According to r2SCAN, Li2TlInS4 (I-4) has an electron band mass of 0.37 m_0.
According to r2SCAN+rVV10, Sc(OH)I2·5H2O (P-1) has an electron band mass of 12.00 m_0.
According to r2SCAN+rVV10, CsNpSe2 (P63/mmc) has an electron band mass of 0.45 m_0.
According to r2SCAN+rVV10, orthorhombic C10H16B2Cl6P2 (Cmc21) has an electron band mass of 4.10 m_0.
According to r2SCAN+rVV10, monoclinic C12H19NO6 (P21) has an electron band mass of 5.60 m_0.
According to r2SCAN, orthorhombic Cu2 O5 Sc2 (Pna21) has an electron band mass of 9.00 m_0.
At the r2SCAN+rVV10 level, orthorhombic C2H2K2N8O5 (Pnna) shows an electron band mass of 6.00 m_0.
According to r2SCAN+rVV10, tetragonal K5 Na1 O2 Se1 (P4/mmm) has an electron band mass of 0.54 m_0.
At the r2SCAN+rVV10 level, orthorhombic Ba4 O1 S3 (Pmm2) shows an electron band mass of 0.47 m_0.
According to r2SCAN+rVV10, trigonal Ag2 Na1 Rb1 Se2 (P-3m1) has an electron band mass of 0.10 m_0.
At the r2SCAN+U level, monoclinic F3 O5 V3 (Cc) shows an electron band mass of 3.90 m_0.
According to r2SCAN, orthorhombic H6 Li3 Rh1 (Pnma) has an electron band mass of 0.50 m_0.
At the r2SCAN level, La3Re2O9 (P-1) shows an electron band mass of 3.60 m_0.
At the r2SCAN+rVV10 level, hexagonal Ac1 Cl3 (P63/m) shows an electron band mass of 0.86 m_0.
According to r2SCAN, trigonal Ac1 As2 O8 Rb3 (P-3m1) has an electron band mass of 0.44 m_0.
According to r2SCAN+rVV10, hexagonal Mn1 Rb6 S4 (P63mc) has an electron band mass of 0.50 m_0.
At the r2SCAN+rVV10 level, tetragonal I1 O1 Tb1 (P4/nmm) shows an electron band mass of 1.60 m_0.
At the r2SCAN+rVV10 level, rhombohedral I1 Nd1 S1 (R-3m) shows an electron band mass of 1.30 m_0.
According to r2SCAN+rVV10, tetragonal Br5 Cl2 Ge2 Rb3 (I4/mmm) has an electron band mass of 0.23 m_0.
At the r2SCAN+rVV10 level, PbGaCl3 (C2/m) shows an electron band mass of 0.73 m_0.
According to r2SCAN, monoclinic Cd3 O4 Rb2 (C2/c) has an electron band mass of 0.30 m_0.
At the r2SCAN+rVV10 level, CsZnCmS3 (Cmcm) shows an electron band mass of 1.20 m_0.
At the r2SCAN level, monoclinic Bi3 O7 P1 (C2/m) shows an electron band mass of 0.55 m_0.
At the r2SCAN+rVV10 level, monoclinic Ce1 S4 Sm1 Tl2 (P2/m) shows an electron band mass of 4.10 m_0.
At the r2SCAN+rVV10 level, monoclinic Ag1 Hf1 Rb1 S2 Se1 (P21/m) shows an electron band mass of 0.68 m_0.
At the r2SCAN+U level, monoclinic Cr1 O6 W1 Zn2 (P21/c) shows an electron band mass of 1.00 m_0.
At the r2SCAN level, K2Pb(SeO4)2 (R-3m) shows an electron band mass of 0.61 m_0.
At the r2SCAN+U level, triclinic Cr2 Mg1 O16 P4 Sb2 (P-1) shows an electron band mass of 1.90 m_0.
At the r2SCAN level, hexagonal Gd2O3 shows an electron band mass of 2.40 m_0.
According to r2SCAN, monoclinic F5 Ga1 Sr1 (C2/c) has an electron band mass of 0.59 m_0.
At the r2SCAN+U level, monoclinic Ca1 O8 P2 V1 (C2/m) shows an electron band mass of 8.70 m_0.
According to r2SCAN+U, monoclinic Cr1 Na1 O8 S2 (C2/m) has an electron band mass of 13.00 m_0.